Simulation summary

crystal; symmetry; theory; result
PrScO3; #62; a fit to the RPA's screening (on r2SCAN's bands); range-separation parameter 1.42 Å⁻¹
Dy2Mo3O12; #113; r2SCANh; cell volume per atom 16.7 Å³ per atom